DFT results

| Compound | Symmetry | System | Functional | Result |
|---|---|---|---|---|
| CuPS(010) surface | Pnma, orthorhombic | 7.1 Å thick layer | HSE06 hybrid DFT | EA 5.33 eV |
| F$_{7}$RbSc$_{2}$ | Cmmm, orthorhombic | - | r2SCAN meta-GGA | Hill shear modulus 42.94 GPa; isotropic Young's modulus in the Voigt–Reuss–Hill (VRH) scheme 110.2 GPa; Poisson's ratio (Voigt–Reuss–Hill average) 0.283; longitudinal sound speed in the polycrystalline material 6.310 km/s; polycrystalline transverse sound velocity 3.473 km/s; Debye temperature from elastic constants 473.9 K |
| Ge$_{2}$Te | P2$_{1}$/m, monoclinic | - | rVV10 | calculated E$_{g}$ 0.00 eV |
| Cd$_{5}$HgSe$_{3}$Te$_{3}$ | P3m1, trigonal | - | HSE06 hybrid DFT | calculated width of the largest electronic gap close to E$_{F}$ 0.645 eV; calculated E$_{LUMO}$ − E$_{HOMO}$ 0.645 eV |